vdW-DF-C09 run on tetragonal In2 Nb1 in P4/mmm, no. 123 finished: formation energy = 0.01 eV per atom
MACE-MPA-0+D3(BJ) (machine-learned potential) run on rhombohedral H1 I1 O1 Zr1 in R-3m, no. 166, at the lattice parameters of ThOHI finished: lowest optical phonon at the zone centre (negative if imaginary) = -214.6 cm⁻¹
SCAN+rVV10 run on monoclinic Ag2 Se1 Te2 in C2/m, no. 12 finished: volume = 25.5 Å³ per atom
HSE06 run on orthorhombic B4 Ta2 V1 in Immm, no. 71 finished: density of states within about 0.2 eV of the Fermi level = 0.274 states/eV per atom
HSE06 run on ZrAl3-type Pd₃In, -1% [001] uniaxial strain finished: theoretical band gap = 0.00 eV
PBEsol run on GeO2 in Ima2, +2% uniaxial strain along [100] (remark: without LO-TO splitting) finished: highest zone-center phonon frequency = 949 cm⁻¹ [experimental value: unstrained GeO2 (rutile, P42/mnm): highest zone-centre phonon = 870 cm⁻¹ (B2g Raman)]
r2SCAN run on rhombohedral Cu3 Mg2 S4 Te1 in R3m, no. 160, +1.5% [0001] uniaxial strain finished: volume = 21.1 Å³ per atom
PET-OMat-S (machine-learned potential) run on tetragonal Mo3 Nb2 Ta1 in P4mm, no. 99 finished: shear modulus (Hill average) = 66.07 GPa, Young's modulus (Hill average) = 179.7 GPa, elastic constant C11 = 348.1 GPa, elastic constant C12 = 151.4 GPa, elastic constant C13 = 150.4 GPa, elastic constant C33 = 324.0 GPa